Computed values

Ni3CuAl4 (Im-3m, No. 229), neutral nickel vacancy (VNi), calculated in a cell of 32 atoms | DFT (PBEsol) | density of states within about 0.4 eV of the Fermi energy 0.351 states/eV per atom
Zr5Pb3 (P6_3/mcm, No. 193) | r2SCAN meta-GGA | density of states within about 0.4 eV of the Fermi energy 0.641 states/eV per atom
Ca2Cu4SiGe (P-3m1, No. 164) | r2SCAN meta-GGA | density of states within about 0.4 eV of the Fermi energy 0.346 states/eV per atom
PdAu4In2 (Cmmm, No. 65), neutral antisite palladium on the indium sublattice (PdIn), calculated in a cell of 28 atoms | DFT (PBEsol) | density of states within about 0.4 eV of the Fermi energy 0.358 states/eV per atom
LaYMg4Cd2 (P4/mmm, No. 123) | HSE12 | density of states within about 0.4 eV of the Fermi energy 0.351 states/eV per atom | shear modulus (VRH average) 28.24 GPa | VRH Young's modulus 69.96 GPa | stiffness matrix element C11 89.61 GPa | stiffness matrix element C12 14.27 GPa | stiffness matrix element C13 32.09 GPa
Hf2Ge (I4/mcm, No. 140), substitutional palladium impurity at the germanium site (PdGe), 12.5% Pd-doped | DFT-LDA | density of states within about 0.4 eV of the Fermi energy 0.619 states/eV per atom
Ag3Ga2Al6 (R-3m, No. 166) | DFT-LDA (remark: doubtful) | density of states within about 0.4 eV of the Fermi energy 0.331 states/eV per atom
MnFeSi2 (Fm-3m, No. 225), substitutional copper impurity at the manganese site (CuMn), on 1 of 8 sublattice sites | r2SCAN-L | density of states within about 0.4 eV of the Fermi energy 0.615 states/eV per atom
SrRuNiSi2 (I-4m2, No. 119), substitutional palladium impurity at the nickel site (PdNi), on 1 of 5 sublattice sites | HSE12s | density of states within about 0.4 eV of the Fermi energy 0.265 states/eV per atom
BaSrPd2Zn2 (P-3m1, No. 164), substitutional magnesium impurity at the zinc site (MgZn), on 1 of 8 sublattice sites | BEEF-vdW | density of states within about 0.4 eV of the Fermi energy 0.420 states/eV per atom
HfZrCS (P-3m1), neutral S-on-C antisite (next to 6 Zr), 32-atom cell | DFT (PBEsol) | density of states within about 0.4 eV of the Fermi energy 0.270 states/eV per atom
UFeC2 (P4/nmm, No. 129) | r2SCAN meta-GGA | density of states within about 0.4 eV of the Fermi energy 0.863 states/eV per atom
WTi2SnS8 (C2/m), neutral Ti vacancy, 36-atom cell | MS0 | density of states within about 0.4 eV of the Fermi energy 0.275 states/eV per atom
Ru3AuAl4 (Pmmm, No. 47), substitutional cobalt impurity at the ruthenium site (CoRu) (14-fold site), on 1 of 12 sublattice sites | SCAN+rVV10 | density of states within about 0.4 eV of the Fermi energy 0.197 states/eV per atom
Zr4NbNi5Sn5 (R3m, No. 160) | DFT (PBEsol) | density of states within about 0.4 eV of the Fermi energy 0.313 states/eV per atom
FePt4Ni3 (P4mm, No. 99), neutral nickel vacancy (VNi) (next to 2 Fe, 6 Ni and 4 Pt), calculated in a cell of 32 atoms | r2SCAN meta-GGA | density of states within about 0.4 eV of the Fermi energy 0.890 states/eV per atom | spin polarization ratio near the Fermi energy -51.68 % | net spin magnetic moment per cell 27.67 μB | highest spin moment of any atom 3.447 μB
Mg3PdAl3Ge2 (P-62m) | DFT (PBEsol) | density of states within about 0.4 eV of the Fermi energy 0.239 states/eV per atom
In5Sn2Bi4 (P2/m) | DFT-LDA | density of states within about 0.4 eV of the Fermi energy 0.517 states/eV per atom
MgYAu4Zn2 (R-3m), Sc substituting for Y, 1 in 4 | HISS | density of states within about 0.4 eV of the Fermi energy 0.288 states/eV per atom
HfWN2 (P-6), Mo substituting for W (3-fold site), 11.1% Mo | OFR2 | density of states within about 0.4 eV of the Fermi energy 0.157 states/eV per atom
Y6ZnSe5 (C2/m, No. 12) | LDA (VWN) | density of states within about 0.4 eV of the Fermi energy 0.405 states/eV per atom
Ti2Ge (P-62m, No. 189) | r2SCAN meta-GGA | density of states within about 0.4 eV of the Fermi energy 0.627 states/eV per atom
NbWS4 (R3m, No. 160), neutral sulfur vacancy (VS) (site 7 of 8), calculated in a cell of 36 atoms | optB88-vdW | density of states within about 0.4 eV of the Fermi energy 0.399 states/eV per atom
ZrMoN2 (P-6m2, No. 187) | HSE06 hybrid DFT | density of states within about 0.4 eV of the Fermi energy 0.293 states/eV per atom